{"compound": "Al(SO4)(OH)", "space_group": "C2/c", "method": "DFT-r2SCAN", "strongest infrared line [cm-1]": 1076, "strongest infrared line's intensity [km/mol]": 1141, "total infrared intensity [km/mol]": 5877, "highest polar longitudinal frequency [cm-1]": 3755}